DFT results

Compound; Symmetry; Method; Remark; Shear modulus (Hill average) [GPa]; Young's modulus (Hill average) [GPa]; Elastic constant C11 [GPa]; Elastic constant C12 [GPa]; Elastic constant C13 [GPa]; Elastic constant C33 [GPa]
vanadium palladium silicide (VPdSi); P4/nmm; MACE-MPA-0 (machine-learned potential); doubtful: the cell is unstable against strain in DFT; 47.05; 128.6; 185.8; 163.6; 129.8; 225.7